ωB97X-D3(BJ) gives gaseous Fe(acac)3 (name: tris(acetylacetonato)iron) a center-to-ligand d_min(Fe–O) of 2.003 Å, a maximum Fe–O distance (central atom to ligand) of 2.037 Å, a smallest angle between two Fe–O bonds at the same Fe atom of 87 ° and a largest O–Fe–O bond angle of 178 °.